Calculated properties

crystal; symmetry; functional; result
BaCuO6Se2; C2/c, no. 15; DFT-r2SCAN; calculated band gap Eg 1.49 eV
PbYbZn; P63mc, no. 186; DFT-r2SCAN; "shear modulus G 33.7 GPa; Young's modulus 83 GPa"
Cs2Mn3Se4; Ibam, no. 72; DFT-r2SCAN; V/N 29.8 Å^3/atom
AuBr6Cs2Cu; P4/mmm, no. 123; r2SCAN+rVV10; V/N 31.4 Å^3/atom
Li3O4Os; P2/c, no. 13; DFT-r2SCAN; V/N 9.0 Å^3/atom
C4NaY3Zr2; R-3m, no. 166; DFT-r2SCAN; V/N 19.0 Å^3/atom
SrAl2O4; I-4; DFT-r2SCAN; magnetic moment 0.00 μB per atom
CrPV; P4/nmm, no. 129; DFT-PBE; "mass per unit volume 6.04 g/cm³; formation energy with respect to competing phases 25 meV atom⁻¹; cohesive energy 4.95 eV atom⁻¹; N(EF) 0.70 per eV per atom"